Simulation summary

crystal & system & theory & remark & segregation energy from a substitutional site in bulk CoSi2 (negative if bound) (most stable site) [eV] \\
\hline
silver substituting for cobalt at the coincidence interface between Si-terminated CoSi2(111) and Ta-terminated WC-type TaN(0001) & areal solute density 1/0.86 nm⁻², commensurate 7:12 surface cells, θ = 10.9°, ε(TaN) = -2.2%, -2.2% & GGA-PBEsol & not checked against measurements; an idealized interface, with no sites tried inside the TaN & -0.67 \\